Relaxed structures from a DFT study of O at the coincidence interface of Mo(110) with β-Si3N4(0001)

They can include metastable forms and reference structures, such as a clean host or a free molecule. Learned potentials proposed many of the starting structures, and made any amorphous part.

A periodic cell (Mo90N64OSi48), relaxed in r2SCAN with the first 43 atoms held:
203
Lattice="0 7.7175 0 -13.6428 0 0 -1.589 -1.1952 25.0863" pbc="T T T"
Mo -8.42 0.877 0.298
Mo -11.044 1.123 0.42
Mo -5.679 1.087 0.377
Mo -12.134 3.573 0.398
Mo -6.43 3.648 0.365
Mo -1.152 3.65 0.389
Mo -9.145 3.692 0.401
Mo -12.894 6.326 0.419
Mo -1.97 6.362 0.403
Mo -0.095 1.065 0.539
Mo -3.803 3.901 0.468
Mo -4.747 6.328 0.488
Mo -2.956 1.171 0.599
Mo -10.226 6.048 0.669
Mo -7.429 6.262 0.733
N -11.529 1.501 22.033
N -2.222 1.028 22.066
N -6.637 1.457 22.091
Si -14.833 2.458 22.116
N -9.056 4.964 22.099
N -4.761 5.199 22.065
N -13.46 5.405 22.12
Si -10.848 -0.092 22.189
Si -8.401 1.648 22.213
Si -4.013 3.615 22.18
N -2.261 3.849 22.215
Si -1.586 5.47 22.223
Si -7.99 6.339 22.232
N -9.079 0.025 22.329
N -4.514 -0.034 23.431
Si -12.052 2.371 23.426
N -13.751 2.521 23.428
Si -2.784 0.249 23.51
Si -5.623 1.343 23.496
Si -12.49 5.491 23.542
Si -5.175 6.053 23.508
N -11.491 -0.788 23.635
N -8.998 2.539 23.582
N -4.45 2.666 23.573
N -11.335 4.028 23.596
Si -9.538 4.213 23.588
N -6.906 6.341 23.62
N -2.11 6.243 23.74
Mo -10.159 2.361 2.579
Mo -7.413 2.403 2.602
Mo -0.174 4.978 2.605
Mo -11.987 7.519 2.645
Mo -6.506 -0.103 2.721
Mo -12.907 2.397 2.7
Mo -4.706 2.443 2.675
Mo -1.976 2.449 2.658
Mo -11.085 4.916 2.684
Mo -8.318 4.929 2.746
Mo -5.598 4.972 2.724
Mo -2.887 5.014 2.678
Mo -1.074 7.541 2.672
Mo -9.254 7.552 2.683
Mo -3.812 7.56 2.683
Mo -13.811 1.125 4.894
Mo -11.079 1.111 4.899
Mo -8.364 1.118 4.886
Mo -5.612 1.132 4.893
Mo -2.885 1.128 4.912
Mo -12.002 3.675 4.899
Mo -9.259 3.673 4.889
Mo -6.521 3.688 4.91
Mo -3.784 3.702 4.911
Mo -1.074 3.709 4.909
Mo -12.9 6.263 4.895
Mo -10.18 6.26 4.902
Mo -7.44 6.268 4.919
Mo -4.711 6.266 4.915
Mo -1.975 6.273 4.912
Mo -12 -0.159 7.135
Mo -9.262 -0.155 7.12
Mo -6.525 -0.157 7.139
Mo -3.79 -0.154 7.141
Mo -1.073 -0.15 7.147
Mo -12.901 2.417 7.126
Mo -10.176 2.402 7.105
Mo -7.431 2.42 7.116
Mo -4.699 2.427 7.124
Mo -11.09 4.982 7.125
Mo -8.367 4.984 7.121
Mo -5.603 4.992 7.142
Mo -1.979 2.422 7.151
Mo -13.811 4.992 7.153
Mo -2.887 5.01 7.156
Mo -8.339 1.148 9.317
Mo -5.636 1.084 9.306
Mo -11.964 3.684 9.343
Mo -9.249 3.693 9.312
Mo -6.545 3.722 9.302
Mo -7.442 6.256 9.347
Mo -13.809 1.142 9.415
Mo -11.088 1.143 9.367
Mo -2.915 1.116 9.37
Mo -3.797 3.736 9.402
Mo -1.095 3.728 9.371
Mo -12.896 6.287 9.377
Mo -10.196 6.271 9.357
Mo -4.736 6.268 9.428
Mo -2.006 6.299 9.428
Mo -9.205 -0.124 11.397
Mo -4.797 2.459 11.368
Mo -7.431 2.446 11.508
Mo -12.926 2.456 11.548
Mo -8.349 4.877 11.522
Mo -13.648 4.957 11.477
Mo -11.008 5.013 11.508
Mo -6.485 -0.065 11.61
Mo -1.09 -0.063 11.585
Mo -10.232 2.357 11.587
Mo -3.826 -0.017 11.729
Mo -2.079 2.343 11.701
Mo -5.675 5.073 11.681
Mo -2.867 5.059 11.676
Mo -12.03 -0.155 11.809
N -2.448 0.727 13.119
N -11.664 1.654 13.088
O -13.558 -0.271 13.318
N -2.384 3.686 13.342
N -6.784 1.335 13.441
Si -4.119 3.53 13.501
N -4.637 5.207 13.507
Si -7.839 6.308 13.525
Si -8.54 1.551 13.568
Si -14.351 3.349 13.605
N -9.301 5.124 13.597
Si -1.064 6.262 13.598
Si -10.479 6.587 13.584
N -9.065 -0.11 13.652
N -13.632 4.938 13.815
N -4.603 0.012 14.745
Si -2.854 0.263 14.799
Si -5.703 1.399 14.833
Si -12.059 2.157 14.756
N -11.36 3.769 14.885
Si -9.638 4.03 14.947
Si -5.213 6.088 14.885
N -13.799 2.436 14.955
N -8.907 2.452 14.998
N -4.62 2.773 14.973
N -6.969 6.194 15.007
N -2.004 6.462 15.002
Si -12.427 5.115 15.066
N -11.347 6.478 15.073
N -2.343 1.09 16.284
N -11.61 1.332 16.271
N -6.627 1.416 16.344
Si -1.223 2.441 16.32
N -2.267 3.872 16.274
Si -10.845 -0.246 16.397
N -9.082 -0.043 16.388
Si -8.381 1.578 16.413
Si -4.031 3.656 16.359
N -9.086 4.854 16.393
N -4.734 5.273 16.359
Si -1.555 5.484 16.382
Si -8.023 6.257 16.41
N -13.439 5.27 16.467
N -4.565 0.008 17.746
Si -2.809 0.21 17.744
Si -12.108 2.23 17.718
Si -5.613 1.424 17.773
N -13.878 2.387 17.765
N -8.87 2.44 17.846
N -4.548 2.834 17.806
N -11.385 3.849 17.789
Si -9.619 4.036 17.83
Si -5.269 6.11 17.793
N -7.036 6.261 17.846
N -2.048 6.333 17.821
Si -12.425 5.279 17.871
N -11.358 6.684 17.872
N -2.285 1.028 19.201
N -11.602 1.425 19.191
N -6.597 1.456 19.228
Si -1.22 2.437 19.211
N -2.265 3.86 19.233
N -4.786 5.257 19.233
Si -10.839 -0.165 19.286
N -9.078 0.006 19.32
Si -8.361 1.615 19.293
Si -4.026 3.664 19.253
N -9.094 4.891 19.256
N -13.429 5.336 19.292
Si -1.559 5.476 19.278
Si -8.032 6.302 19.295
Si -2.798 0.189 20.647
Si -12.099 2.312 20.611
N -13.864 2.442 20.638
N -11.357 -0.968 20.749
N -4.56 0.001 20.678
Si -5.605 1.424 20.664
N -8.863 2.474 20.727
N -4.519 2.809 20.693
N -11.38 3.925 20.712
Si -9.603 4.08 20.708
Si -12.425 5.347 20.712
Si -5.277 6.102 20.671
N -7.035 6.305 20.732
N -2.072 6.303 20.731

A slab (Mo90N64OSi48), relaxed in r2SCAN with the first 43 atoms held:
203
Lattice="0 7.7175 0 -13.6428 0 0 0 0 36.51" pbc="T T F"
N -2.222 1.028 15.489
N -11.529 1.501 15.456
N -6.637 1.457 15.515
Si -1.19 2.458 15.539
N -9.056 4.964 15.523
N -4.761 5.199 15.489
N -13.46 5.405 15.544
Si -8.401 1.648 15.637
Si -4.013 3.615 15.604
N -2.261 3.849 15.639
Si -1.586 5.47 15.646
Si -10.848 7.625 15.613
Si -7.99 6.339 15.655
N -9.079 0.025 15.752
Si -12.052 2.371 16.849
Si -2.784 0.249 16.934
Si -5.623 1.343 16.92
N -0.108 2.521 16.851
Si -5.175 6.053 16.932
N -4.514 7.683 16.855
N -8.998 2.539 17.006
N -4.45 2.666 16.996
N -11.335 4.028 17.02
Si -9.538 4.213 17.011
Si -12.49 5.491 16.966
N -6.906 6.341 17.044
N -11.491 6.929 17.059
N -2.11 6.243 17.164
Mo -10.009 7.399 18.808
Mo -0.08 2.378 18.908
Mo -10.734 2.497 18.911
Mo -8.019 2.453 18.875
Mo -2.741 2.455 18.899
Mo -0.84 5.131 18.929
Mo -3.559 5.167 18.913
Mo -12.633 7.645 18.93
Mo -7.268 7.608 18.887
Mo -5.392 2.706 18.978
Mo -6.336 5.132 18.998
Mo -1.684 7.586 19.049
Mo -4.545 7.692 19.109
Mo -11.815 4.852 19.179
Mo -9.018 5.067 19.243
O -2.243 6.96 5.856
N -2.412 3.725 6.511
N -9.097 0.022 6.712
N -1.73 0.397 6.913
N -11.556 1.431 6.899
N -6.641 1.437 6.906
N -9.149 4.941 6.908
N -4.904 5.183 6.9
Si -10.786 0.05 7.143
Si -8.219 1.477 7.144
Si -3.95 3.896 7.078
N -0.081 5.184 7.128
Si -8.267 6.257 7.147
Si -1.358 6.385 7.077
Si -0.984 3.686 7.24
N -4.589 0.017 8.225
Si -5.613 1.448 8.239
Si -12.094 2.275 8.245
Si -5.3 6.093 8.222
Si -2.861 0.15 8.333
N -0.212 2.609 8.323
N -4.471 2.793 8.336
N -11.398 3.891 8.26
Si -9.631 4.077 8.262
N -11.388 6.69 8.348
N -8.931 2.442 8.364
Si -12.445 5.267 8.373
N -7.085 6.363 8.37
N -2.213 6.255 8.548
N -2.274 1.021 9.749
N -2.272 3.84 9.742
N -9.124 0.019 9.76
N -11.672 1.425 9.758
N -6.597 1.485 9.772
Si -8.355 1.635 9.827
Si -1.241 2.422 9.754
Si -4.068 3.679 9.782
N -9.118 4.88 9.784
N -4.85 5.261 9.765
N -13.422 5.354 9.842
Si -8.068 6.297 9.83
Si -10.896 7.567 9.83
Si -1.568 5.447 9.877
N -4.565 0.007 11.195
Si -2.806 0.188 11.205
Si -5.608 1.431 11.2
Si -12.128 2.285 11.193
N -0.249 2.424 11.198
N -4.537 2.832 11.23
N -11.397 3.888 11.227
Si -9.633 4.07 11.23
Si -5.296 6.115 11.198
N -8.874 2.474 11.256
Si -12.435 5.31 11.267
N -7.069 6.305 11.254
N -2.059 6.309 11.3
N -11.371 6.721 11.268
N -2.281 1.025 12.644
N -11.609 1.447 12.633
Si -1.234 2.445 12.645
N -4.815 5.256 12.648
N -9.089 0.03 12.724
N -6.601 1.466 12.654
Si -8.362 1.637 12.706
Si -4.038 3.671 12.677
N -2.275 3.862 12.682
N -9.106 4.91 12.672
N -13.428 5.347 12.706
Si -1.56 5.47 12.734
Si -8.045 6.322 12.713
Si -10.847 7.576 12.705
Si -12.102 2.324 14.05
N -4.564 0.001 14.109
Si -2.804 0.189 14.082
Si -5.608 1.427 14.088
N -8.863 2.483 14.147
N -0.223 2.452 14.065
N -4.523 2.811 14.117
N -11.38 3.933 14.143
Si -9.604 4.088 14.125
Si -12.425 5.352 14.13
Si -5.284 6.103 14.091
N -7.044 6.314 14.15
N -2.077 6.304 14.172
N -11.358 6.758 14.162
Mo -11.741 1.158 21.085
Mo -9.004 1.202 21.11
Mo -1.758 3.776 21.105
Mo -13.568 6.318 21.148
Mo -6.294 1.241 21.184
Mo -3.562 1.245 21.162
Mo -0.847 1.193 21.208
Mo -12.668 3.71 21.193
Mo -7.189 3.77 21.232
Mo -4.474 3.814 21.184
Mo -10.84 6.347 21.191
Mo -2.661 6.339 21.179
Mo -8.093 6.414 21.231
Mo -5.403 6.361 21.187
Mo -9.902 3.726 21.252
Mo -13.573 2.465 23.394
Mo -10.839 2.469 23.404
Mo -8.106 2.48 23.422
Mo -5.372 2.493 23.407
Mo -2.655 2.499 23.402
Mo -11.758 5.055 23.41
Mo -9.028 5.064 23.431
Mo -6.298 5.059 23.419
Mo -3.564 5.067 23.401
Mo -0.835 5.051 23.394
Mo -12.654 7.619 23.406
Mo -9.943 7.637 23.399
Mo -7.205 7.643 23.4
Mo -4.472 7.64 23.413
Mo -1.747 7.632 23.392
Mo -11.753 1.196 25.629
Mo -9.022 1.201 25.642
Mo -6.293 1.206 25.641
Mo -3.561 1.204 25.629
Mo -0.835 1.201 25.624
Mo -12.66 3.77 25.632
Mo -9.934 3.771 25.634
Mo -7.201 3.775 25.643
Mo -4.472 3.778 25.641
Mo -1.744 3.773 25.627
Mo -13.573 6.344 25.63
Mo -10.842 6.347 25.643
Mo -2.652 6.346 25.633
Mo -8.115 6.351 25.645
Mo -5.382 6.355 25.639
Mo -13.57 2.486 27.871
Mo -10.843 2.49 27.879
Mo -8.115 2.488 27.88
Mo -5.38 2.487 27.879
Mo -2.652 2.486 27.873
Mo -11.753 5.059 27.874
Mo -9.022 5.063 27.883
Mo -6.293 5.06 27.88
Mo -3.564 5.059 27.875
Mo -0.836 5.059 27.875
Mo -12.662 7.633 27.875
Mo -9.936 7.633 27.878
Mo -7.203 7.635 27.881
Mo -4.474 7.631 27.877
Mo -1.747 7.632 27.874
Mo -11.755 1.203 30.003
Mo -9.025 1.204 30.006
Mo -6.293 1.2 30.003
Mo -3.561 1.203 30.005
Mo -0.836 1.203 30.003
Mo -12.66 3.775 30.005
Mo -9.936 3.773 30.005
Mo -7.201 3.776 30.004
Mo -4.469 3.775 30.003
Mo -1.741 3.775 29.999
Mo -13.571 6.346 30.002
Mo -10.843 6.349 30.007
Mo -8.116 6.345 30.005
Mo -5.383 6.348 30.004
Mo -2.654 6.349 30.001

A slab (Mo90N64OSi48), relaxed in r2SCAN with the first 43 atoms held:
203
Lattice="0 7.7175 0 -13.6428 0 0 0 0 36.51" pbc="T T F"
N -2.222 1.028 15.489
N -11.529 1.501 15.456
N -6.637 1.457 15.515
Si -1.19 2.458 15.539
N -9.056 4.964 15.523
N -4.761 5.199 15.489
N -13.46 5.405 15.544
Si -8.401 1.648 15.637
Si -4.013 3.615 15.604
N -2.261 3.849 15.639
Si -1.586 5.47 15.646
Si -10.848 7.625 15.613
Si -7.99 6.339 15.655
N -9.079 0.025 15.752
Si -12.052 2.371 16.849
Si -2.784 0.249 16.934
Si -5.623 1.343 16.92
N -0.108 2.521 16.851
Si -5.175 6.053 16.932
N -4.514 7.683 16.855
N -8.998 2.539 17.006
N -4.45 2.666 16.996
N -11.335 4.028 17.02
Si -9.538 4.213 17.011
Si -12.49 5.491 16.966
N -6.906 6.341 17.044
N -11.491 6.929 17.059
N -2.11 6.243 17.164
Mo -10.009 7.399 18.808
Mo -0.08 2.378 18.908
Mo -10.734 2.497 18.911
Mo -8.019 2.453 18.875
Mo -2.741 2.455 18.899
Mo -0.84 5.131 18.929
Mo -3.559 5.167 18.913
Mo -12.633 7.645 18.93
Mo -7.268 7.608 18.887
Mo -5.392 2.706 18.978
Mo -6.336 5.132 18.998
Mo -1.684 7.586 19.049
Mo -4.545 7.692 19.109
Mo -11.815 4.852 19.179
Mo -9.018 5.067 19.243
O -0.192 2.756 5.52
N -9.091 0.007 6.718
N -2.325 4.246 6.668
Si -0.69 3.509 6.787
N -1.961 7.562 6.829
N -11.47 1.448 6.933
N -6.655 1.469 6.911
N -9.152 4.922 6.92
N -4.949 5.273 6.894
Si -10.795 0.022 7.134
Si -8.239 1.475 7.145
Si -3.937 4.035 7.103
N -0.063 5.173 7.124
Si -1.647 5.881 7.065
Si -8.282 6.245 7.147
Si -5.612 1.485 8.223
Si -12.138 2.273 8.23
Si -5.355 6.135 8.25
N -4.622 0.038 8.261
Si -2.877 0.051 8.284
N -0.238 2.595 8.285
N -4.42 2.836 8.284
N -11.419 3.888 8.286
Si -9.667 4.067 8.266
Si -12.486 5.269 8.332
N -8.93 2.445 8.376
N -7.116 6.369 8.391
N -11.381 6.678 8.36
N -2.275 6.182 8.662
N -2.287 0.996 9.696
Si -1.238 2.415 9.68
N -9.127 0.027 9.788
N -11.683 1.421 9.764
N -6.59 1.52 9.769
Si -8.359 1.642 9.824
Si -4.044 3.688 9.787
N -2.282 3.829 9.828
N -9.13 4.878 9.798
N -4.873 5.256 9.77
Si -8.095 6.3 9.842
Si -10.908 7.571 9.817
N -13.414 5.354 9.862
Si -1.525 5.403 9.948
N -4.567 0.003 11.207
Si -2.799 0.186 11.171
Si -5.606 1.432 11.191
Si -12.145 2.279 11.178
N -0.263 2.414 11.183
N -4.54 2.832 11.232
Si -9.641 4.066 11.23
Si -5.305 6.116 11.199
N -8.872 2.475 11.268
N -11.4 3.88 11.259
Si -12.423 5.309 11.264
N -7.076 6.309 11.266
N -2.048 6.311 11.339
N -11.364 6.72 11.277
N -2.289 1.029 12.633
N -11.615 1.445 12.638
Si -1.235 2.444 12.623
N -6.601 1.463 12.657
Si -8.363 1.636 12.703
Si -4.032 3.669 12.672
N -2.274 3.864 12.72
N -9.107 4.91 12.683
N -13.423 5.344 12.719
N -4.818 5.253 12.654
Si -8.051 6.323 12.715
Si -10.85 7.578 12.7
N -9.091 0.031 12.751
Si -1.555 5.471 12.753
Si -12.108 2.323 14.038
N -4.564 0 14.123
Si -2.804 0.192 14.064
Si -5.607 1.426 14.076
N -0.228 2.449 14.069
N -4.525 2.811 14.126
Si -9.606 4.084 14.119
Si -12.417 5.351 14.123
Si -5.286 6.104 14.083
N -8.861 2.482 14.159
N -11.38 3.929 14.167
N -7.044 6.315 14.162
N -2.077 6.31 14.194
N -11.356 6.757 14.174
Mo -11.741 1.156 21.085
Mo -9.005 1.2 21.112
Mo -1.758 3.775 21.105
Mo -13.568 6.317 21.148
Mo -6.295 1.24 21.183
Mo -3.562 1.244 21.163
Mo -0.847 1.193 21.211
Mo -12.668 3.71 21.195
Mo -7.189 3.769 21.234
Mo -4.474 3.812 21.184
Mo -10.842 6.345 21.192
Mo -2.661 6.338 21.178
Mo -8.094 6.412 21.231
Mo -5.403 6.36 21.187
Mo -9.902 3.723 21.251
Mo -13.573 2.464 23.394
Mo -10.839 2.468 23.405
Mo -8.106 2.479 23.422
Mo -5.372 2.492 23.408
Mo -2.656 2.498 23.403
Mo -11.758 5.053 23.409
Mo -9.029 5.063 23.431
Mo -6.299 5.058 23.419
Mo -3.564 5.066 23.401
Mo -0.835 5.051 23.394
Mo -12.655 7.618 23.407
Mo -9.943 7.635 23.399
Mo -7.205 7.641 23.4
Mo -4.472 7.639 23.413
Mo -1.747 7.631 23.392
Mo -11.754 1.195 25.629
Mo -9.023 1.199 25.643
Mo -6.293 1.205 25.641
Mo -3.561 1.202 25.63
Mo -0.836 1.2 25.624
Mo -12.661 3.769 25.632
Mo -9.934 3.769 25.634
Mo -7.201 3.774 25.643
Mo -4.472 3.777 25.641
Mo -1.744 3.771 25.627
Mo -13.573 6.343 25.63
Mo -10.843 6.345 25.644
Mo -8.115 6.349 25.645
Mo -2.653 6.345 25.633
Mo -5.382 6.353 25.639
Mo -13.571 2.485 27.871
Mo -10.843 2.488 27.879
Mo -8.116 2.487 27.88
Mo -5.381 2.485 27.879
Mo -2.653 2.485 27.873
Mo -11.754 5.057 27.874
Mo -9.022 5.062 27.883
Mo -6.293 5.058 27.88
Mo -3.564 5.058 27.875
Mo -0.836 5.058 27.875
Mo -12.663 7.632 27.875
Mo -9.936 7.631 27.878
Mo -7.204 7.633 27.881
Mo -4.475 7.63 27.878
Mo -1.748 7.63 27.875
Mo -11.756 1.201 30.004
Mo -9.025 1.202 30.006
Mo -6.293 1.199 30.003
Mo -3.561 1.201 30.005
Mo -0.837 1.202 30.004
Mo -12.66 3.774 30.005
Mo -9.936 3.772 30.005
Mo -7.202 3.774 30.005
Mo -4.47 3.773 30.003
Mo -1.742 3.774 30
Mo -13.572 6.344 30.003
Mo -10.843 6.348 30.007
Mo -8.116 6.344 30.005
Mo -5.383 6.346 30.004
Mo -2.655 6.347 30.001

A slab (Mo90N64OSi48, net moment 0.4 μB), relaxed in r2SCAN with the first 43 atoms held:
203
Lattice="0 7.7175 0 -13.6428 0 0 0 0 36.51" pbc="T T F"
N -2.222 1.028 15.489
N -11.529 1.501 15.456
N -6.637 1.457 15.515
Si -1.19 2.458 15.539
N -9.056 4.964 15.523
N -4.761 5.199 15.489
N -13.46 5.405 15.544
Si -8.401 1.648 15.637
Si -4.013 3.615 15.604
N -2.261 3.849 15.639
Si -1.586 5.47 15.646
Si -10.848 7.625 15.613
Si -7.99 6.339 15.655
N -9.079 0.025 15.752
Si -12.052 2.371 16.849
Si -2.784 0.249 16.934
Si -5.623 1.343 16.92
N -0.108 2.521 16.851
Si -5.175 6.053 16.932
N -4.514 7.683 16.855
N -8.998 2.539 17.006
N -4.45 2.666 16.996
N -11.335 4.028 17.02
Si -9.538 4.213 17.011
Si -12.49 5.491 16.966
N -6.906 6.341 17.044
N -11.491 6.929 17.059
N -2.11 6.243 17.164
Mo -10.009 7.399 18.808
Mo -0.08 2.378 18.908
Mo -10.734 2.497 18.911
Mo -8.019 2.453 18.875
Mo -2.741 2.455 18.899
Mo -0.84 5.131 18.929
Mo -3.559 5.167 18.913
Mo -12.633 7.645 18.93
Mo -7.268 7.608 18.887
Mo -5.392 2.706 18.978
Mo -6.336 5.132 18.998
Mo -1.684 7.586 19.049
Mo -4.545 7.692 19.109
Mo -11.815 4.852 19.179
Mo -9.018 5.067 19.243
O -0.241 2.711 5.538
N -9.097 0.01 6.718
N -2.325 4.237 6.667
Si -0.699 3.506 6.819
N -1.969 7.558 6.819
N -11.493 1.444 6.926
N -6.655 1.469 6.908
N -9.156 4.923 6.918
N -4.933 5.282 6.888
Si -10.799 0.026 7.138
Si -8.238 1.475 7.146
Si -3.945 4.031 7.108
N -0.058 5.162 7.115
Si -1.648 5.861 7.073
Si -8.287 6.247 7.149
Si -5.616 1.484 8.225
Si -12.13 2.268 8.24
Si -5.355 6.132 8.248
N -4.625 0.038 8.261
Si -2.889 0.054 8.303
N -0.236 2.587 8.286
N -4.422 2.832 8.284
N -11.417 3.885 8.285
Si -9.665 4.067 8.267
Si -12.486 5.265 8.336
N -8.934 2.443 8.375
N -7.117 6.368 8.387
N -11.384 6.677 8.359
N -2.24 6.213 8.655
N -2.294 1.006 9.698
Si -1.244 2.422 9.688
N -9.128 0.024 9.785
N -11.68 1.418 9.766
N -6.592 1.52 9.769
Si -8.36 1.641 9.826
Si -4.042 3.688 9.787
N -2.281 3.834 9.815
N -9.13 4.877 9.796
N -4.874 5.255 9.766
Si -8.094 6.298 9.842
Si -10.907 7.566 9.821
N -13.413 5.348 9.86
Si -1.528 5.41 9.942
N -4.568 0.003 11.205
Si -2.801 0.189 11.175
Si -5.606 1.432 11.192
Si -12.144 2.277 11.182
N -0.262 2.414 11.181
N -4.54 2.832 11.23
Si -9.641 4.065 11.232
Si -5.304 6.115 11.198
N -8.873 2.474 11.267
N -11.399 3.878 11.256
Si -12.425 5.305 11.265
N -7.076 6.308 11.264
N -2.048 6.314 11.336
N -11.365 6.717 11.277
N -2.289 1.031 12.634
N -11.616 1.443 12.638
Si -1.235 2.445 12.625
N -9.091 0.03 12.747
N -6.601 1.464 12.656
Si -8.363 1.636 12.704
Si -4.033 3.67 12.673
N -2.274 3.866 12.715
N -9.107 4.909 12.681
N -13.423 5.343 12.718
N -4.818 5.253 12.652
Si -8.05 6.322 12.716
Si -10.85 7.576 12.701
Si -1.555 5.472 12.752
Si -12.108 2.323 14.04
N -4.564 0 14.121
Si -2.804 0.193 14.066
Si -5.607 1.426 14.078
N -0.227 2.449 14.067
N -4.525 2.811 14.124
Si -9.606 4.084 14.12
Si -12.419 5.351 14.125
Si -5.286 6.104 14.084
N -8.861 2.482 14.157
N -11.38 3.929 14.164
N -7.044 6.314 14.16
N -2.077 6.31 14.191
N -11.356 6.756 14.173
Mo -11.741 1.156 21.085
Mo -9.004 1.2 21.112
Mo -1.758 3.776 21.105
Mo -13.568 6.318 21.148
Mo -6.295 1.24 21.183
Mo -3.562 1.245 21.163
Mo -0.847 1.193 21.21
Mo -12.668 3.71 21.195
Mo -7.189 3.769 21.234
Mo -4.474 3.813 21.184
Mo -10.842 6.345 21.192
Mo -2.661 6.338 21.178
Mo -8.093 6.412 21.231
Mo -5.403 6.36 21.187
Mo -9.902 3.724 21.251
Mo -13.572 2.464 23.394
Mo -10.839 2.468 23.405
Mo -8.106 2.479 23.422
Mo -5.372 2.492 23.408
Mo -2.655 2.498 23.403
Mo -11.758 5.054 23.409
Mo -9.028 5.063 23.431
Mo -6.298 5.059 23.419
Mo -3.564 5.067 23.401
Mo -0.835 5.051 23.394
Mo -12.654 7.618 23.407
Mo -9.943 7.636 23.399
Mo -7.204 7.642 23.4
Mo -4.472 7.639 23.413
Mo -1.747 7.632 23.392
Mo -11.753 1.196 25.629
Mo -9.022 1.2 25.643
Mo -6.293 1.205 25.641
Mo -3.561 1.203 25.63
Mo -0.835 1.201 25.624
Mo -12.66 3.769 25.632
Mo -9.934 3.77 25.634
Mo -7.201 3.774 25.643
Mo -4.472 3.777 25.641
Mo -1.744 3.772 25.627
Mo -13.572 6.344 25.63
Mo -10.842 6.346 25.644
Mo -8.115 6.35 25.645
Mo -2.652 6.346 25.633
Mo -5.382 6.354 25.639
Mo -13.57 2.485 27.871
Mo -10.843 2.489 27.879
Mo -8.115 2.488 27.88
Mo -5.38 2.486 27.879
Mo -2.652 2.485 27.873
Mo -11.753 5.058 27.874
Mo -9.022 5.063 27.883
Mo -6.293 5.059 27.88
Mo -3.563 5.059 27.875
Mo -0.835 5.059 27.875
Mo -12.662 7.633 27.875
Mo -9.936 7.632 27.878
Mo -7.203 7.634 27.881
Mo -4.474 7.63 27.878
Mo -1.747 7.631 27.875
Mo -11.755 1.202 30.004
Mo -9.025 1.203 30.006
Mo -6.293 1.2 30.004
Mo -3.561 1.202 30.006
Mo -0.836 1.203 30.004
Mo -12.66 3.774 30.005
Mo -9.936 3.773 30.005
Mo -7.201 3.775 30.005
Mo -4.469 3.774 30.003
Mo -1.741 3.775 30
Mo -13.571 6.345 30.003
Mo -10.843 6.348 30.007
Mo -8.116 6.344 30.005
Mo -5.383 6.347 30.004
Mo -2.654 6.348 30.002
